Simulation summary

compound, system, functional, remark, result
F-terminated amorphous HfO2 (6.7 F nm⁻²), "Cl atom (bonded to Ta, and to Hf of the surface; one of 2 alike) of intact adsorbed TaCl5, coverage 0.84 per nm²", r2SCAN on r2SCAN+rVV10 geometries, "one small patch, and a learned potential made the glass; the surface is metastable, as it has a lower form", "ground-state q_Bader(Cl) -0.61 e; Q_Bader of Cl (final state, incl. core-hole charge) 0.05 e; increase in the adsorbate's Bader electron population with the core hole (an overestimate of the charge transfer) 0.13; range (max − min) of Cl 2p3/2 shifts over like atoms in the initial-state approximation 0.15 eV"
low-cristobalite SiO2(101) (single-silanol coverage: 4.9 nm⁻²), "band of the symmetric C-H stretch of CH3 bonded to N (5 modes per cell) at the reacting site after the step La-O-H* + Hf(NMe2)4 → La-O-Hf(NMe2)3* + HNMe2 (earlier: LaCp3 binds at O-H and loses Cp as CpH, then H2O replaces the grafted group's Cp with OH, releasing CpH (twice)), 1.6 nm² cell", rev-vdW-DF2, "not checked against measurements; other bonds also changed, which the equation doesn't show; the product may have lower forms", surface-normal component of the infrared intensity per cell 97 km/mol